DFT results

compound, symmetry, method, result
monoclinic NaLiScCl5, "C2/c, no. 15", r2SCAN + spin-orbit coupling, valence spin splitting 0.00 meV; valence spin splitting coefficient α 0.00 eV Å; conduction spin splitting 0.00 meV; conduction spin splitting coefficient α 0.00 eV Å
rhombohedral Mg2ScNbO6, "R3, no. 146", HSE06, theoretical band gap 5.4 eV
rhombohedral Rb3Tl3MnCl8, "R-3m, no. 166", r2SCAN+U+rVV10, volume 34 Å³ per atom
orthorhombic Fe6AlSi5, "Immm, no. 71", r2SCAN, permittivity at 633 nm (ε1) 13; permittivity at 633 nm (ε2) 15
cubic BaSrAuZn, "F-43m, no. 216", r2SCAN, nearest neighbours (Ba–Au) 3.41 Å; nearest neighbours (Ba–Zn) 3.41 Å; nearest neighbours (Sr–Au) 3.41 Å
tetragonal BaAu2Ge2, "I4/mmm, no. 139", r2SCAN, bulk modulus 68 GPa
monoclinic ZnGa2Cl6, "C2/c, no. 15", r2SCAN+rVV10, volume 26 Å³ per atom
tetragonal Y2Cu3Ga5, "P-4m2, no. 115", r2SCAN, states at the Fermi level per eV per atom of its element (Y 4d) 0.58; states at the Fermi level per eV per atom of its element (Cu 3d) 0.11; states at the Fermi level per eV per atom of its element (Ga 4s) 0.032; states at the Fermi level per eV per atom of its element (Ga 4p) 0.25
orthorhombic Mg6Ni2Sn, "Immm, no. 71", r2SCAN, resistivity times mean free path along worst axis 20.6 ×10⁻¹⁶ Ω m²
monoclinic CaLa2RuO6, "P2_1/c, no. 14", r2SCAN, bulk over shear modulus 3.05; longitudinal sound speed 5.84 km/s; transverse sound speed 2.79 km/s; mean sound speed 3.14 km/s; Debye temperature 391 K; minimum lattice thermal conductivity 1.1 W/(m K)
aragonite-type PbCO3, -, r2SCAN, field gradient Vzz (Pb) 9.56 ×10²¹ V/m²; field gradient's asymmetry (Pb) 0.42; field gradient Vzz (C) 2.92 ×10²¹ V/m²; field gradient's asymmetry (C) 0.01
starkeyite (MgSO4·4H2O), -, r2SCAN+rVV10, mean electron effective mass 0.52 electron masses
Ti2MoC2, C2/m, r2SCAN, elastic constant (C11) 373 GPa; elastic constant (C12) 83.8 GPa; elastic constant (C13) 159 GPa; elastic constant (C22) 366 GPa; elastic constant (C23) 137 GPa; elastic constant (C33) 411 GPa
orthorhombic DyOsB2, "Pnma, no. 62", r2SCAN, nearest neighbours (B–B) 1.78 Å; nearest neighbours (Os–B) 2.23 Å; nearest neighbours (Dy–B) 2.61 Å
monoclinic La2B3C2, "P2/m, no. 10", r2SCAN, volume 15 Å³ per atom
orthorhombic Ce(AsO4)F, "Pnma, no. 62", r2SCAN, hole mass (along a) 2.3 m_e; hole mass (along c) 4.3 m_e; hole mass (along b) 4.4 m_e